When the recoil ejection of RuCl from the surface of clean Ru(0001) surface after addition of 4.0 Cl/nm² (kick along the outward normal to the group fragment of 1 Ru and 1 Cl as a whole with ligands that it shared with its neighbours, which has 9 Ru-Ru and 2 Cl-Ru bonds to the surface and whose Ru lies 1.95 Å below the highest atom, 0.76 nm² cell at 0 K, one trajectory after a recoil of 9.425 eV) is calculated with r2SCAN molecular dynamics, the rise of the fragment of 1 Ru and 1 Cl (at 15.32 fs) is 0.54 Å, the rise of the fragment of 1 Ru and 1 Cl (at 31.47 fs) is 1.06 Å, the rise of the fragment of 1 Ru and 1 Cl (at 48.91 fs) is 1.57 Å, the rise of the fragment of 1 Ru and 1 Cl (at 69.03 fs) is 2.08 Å, the rise of the fragment of 1 Ru and 1 Cl (at 88.5 fs) is 2.50 Å and the rise of the fragment of 1 Ru and 1 Cl (at 119.14 fs) is 3.05 Å.